1. K4ZnP2 (space group C222_1), biaxially strained by +4.5% in the (001) plane, cell otherwise fixed: LDA m_e* 0.23 mₑ
2. Ca2HfSnO6 (space group Fm-3m), on the lattice of Sr2HfSnO6: r2SCAN+rVV10 computed direct gap E_g,dir 3.892 eV